{"formula": "alpha-alumina", "case": "pair made of Ga replacing Al and Mg replacing Al, charge +1, spin 1, about C1 symmetry, nucleus: O with 3 Al at 1.83 to 1.92 Å and 1 Mg at 1.96 Å, 4.24 Å from the atom with the most spin", "xc": "r2SCAN on HSE06 geometries", "remark": "in a test radical the isotropic part was over 25% off the all-electron value", "isotropic ¹⁷O hyperfine coupling a [MHz]": -7.47, "axial ¹⁷O hyperfine coupling b (A∥ = a + 2b) [MHz]": -8.78}
{"formula": "beta-gallium oxide", "case": "pair made of Li replacing Ga and a missing O atom, charge -1, spin 1/2, on the O site with 3 Ga at a mean 1.91 Å and the Ga site with 6 O at a mean 2.00 Å, about C1 symmetry, nucleus: O with 3 Ga at 1.84 to 1.94 Å, 1.86 Å from the atom with the most spin", "xc": "HSE06", "remark": "this charge is never the stable one", "isotropic ¹⁷O hyperfine coupling a [MHz]": -57.3, "axial ¹⁷O hyperfine coupling b (A∥ = a + 2b) [MHz]": -11.8, "quadrupole coupling eQVzz/h of ¹⁷O [MHz]": 6.67, "field-gradient asymmetry η": 0.11, "net spin on the atom (in its Voronoi cell) [electrons]": 0.071, "net s spin on the atom (in its PAW sphere) [electrons]": 0.007}
{"formula": "monoclinic hafnium oxide", "sg": "P2_1/c", "case": "pair made of Si replacing Hf and W replacing Hf, charge -2, spin 1, about C1 symmetry, nucleus: O with 1 Si at 1.67 Å and 2 Hf at 2.11 to 2.19 Å, 4.43 Å from the atom with the most spin", "xc": "r2SCAN on HSE06 geometries", "remark": "may be spin-contaminated; in a test radical the isotropic part was over 25% off the all-electron value", "isotropic ¹⁷O hyperfine coupling a [MHz]": 31.9, "axial ¹⁷O hyperfine coupling b (A∥ = a + 2b) [MHz]": 4.32}
{"formula": "hexagonal lanthanum oxide", "sg": "P-3m1", "case": "pair made of Y replacing La and Zr replacing La, charge 0, spin 1/2, about Cs symmetry, nucleus: O with 1 Zr at 2.06 Å and 3 La at 2.45 to 2.94 Å, 2.06 Å from the atom with the most spin", "xc": "HSE06", "remark": "this charge is never the stable one", "isotropic ¹⁷O hyperfine coupling a [MHz]": -12.3, "axial ¹⁷O hyperfine coupling b (A∥ = a + 2b) [MHz]": -1.29, "quadrupole coupling eQVzz/h of ¹⁷O [MHz]": 0.84, "field-gradient asymmetry η": 0.40, "net spin on the atom (in its Voronoi cell) [electrons]": 0.013, "net s spin on the atom (in its PAW sphere) [electrons]": 0.001}
{"formula": "m-zirconia", "case": "pair made of Hf replacing Zr and Y replacing Zr, charge +1, spin 1, about C1 symmetry, nucleus: O with 2 Zr at 2.12 to 2.14 Å, 1 O at 2.26 Å and 1 Y at 2.26 Å, 2.65 Å from the atom with the most spin", "xc": "PBEsol on HSE06 geometries", "isotropic ¹⁷O hyperfine coupling a [MHz]": -21.3, "axial ¹⁷O hyperfine coupling b (A∥ = a + 2b) [MHz]": -31.9, "quadrupole coupling eQVzz/h of ¹⁷O [MHz]": -7.35, "net spin on the atom (in its Voronoi cell) [electrons]": 0.423}